First-principles data

Formula; Symmetry; Case; Functional; Result
Cd2HgSe3; No. 44; -; evGW0@r2SCAN; calculated direct band gap 0.834 eV
Cs3K2AgSb2; No. 166; biaxial ε∥ = -1.2%, (10-10) plane; sX-LDA; calculated direct band gap 1.422 eV
UNi2P2O10; P-1; -; PBEsol+SOC; calculated direct band gap 0.595 eV
α-Ga4GeO8; -; -; DFT-HSE06; calculated direct band gap 4.201 eV
Ca2HfO4; No. 139; -; DFT-HSE06; calculated direct band gap 5.465 eV
InSiS3; No. 162; +1% [1-100] uniaxial strain; HSE06+D3; "calculated direct band gap 2.965 eV; elastic strain energy 0.705 meV per atom; uniaxial normal stress (compression negative) 1.078 GPa"
WS3; No. 60; 1 GPa; DD-r2SCANH; calculated direct band gap 1.264 eV
cubic CsPbBr3; No. 221; -; DFT (LDA); calculated direct band gap 1.309 eV
Ca3HfTiO7; No. 107; 16 GPa; GW (G0W0 from r2SCAN); calculated direct band gap 4.295 eV
NaNCO; No. 6; -; DFT-HSE06; "calculated direct band gap 5.954 eV; median of the energy distribution of optical transitions 8.440 eV"
C30H36Br2N2S4; No. 2; -; RS-DDH; calculated direct band gap 2.430 eV
Hf2ZrSiO8; No. 35; at the lattice parameters of Hf2TiSiO8; mBJ; calculated direct band gap 4.215 eV